Simulation summary

1. CuAlTeSe (I2_12_12_1): r²SCAN stiffness matrix element C44 38.6 GPa, stiffness matrix element C55 39.2 GPa, stiffness matrix element C66 39.0 GPa
2. CaMg2WO6 (R3): r²SCAN stiffness matrix element C15 15.8 GPa
3. aluminum thiophosphate (P-42c): r2SCAN+rVV10 and r2SCAN stiffness matrix element C11 74.2 GPa, stiffness matrix element C12 1.7 GPa, stiffness matrix element C13 11.3 GPa, stiffness matrix element C33 16.8 GPa, stiffness matrix element C44 11.4 GPa, stiffness matrix element C66 2.9 GPa
4. tantalum oxyphosphate (Cc): r²SCAN stiffness matrix element C46 -3.4 GPa